* BaSr3O3 in R3m: vdW-DF-C09 ΔE$_{mix}$ vs. P$\bar{4}$3m Ba$_{4}$O$_{3}$ and P$\bar{4}$3m Sr$_{4}$O$_{3}$ 6.087 meV atom⁻¹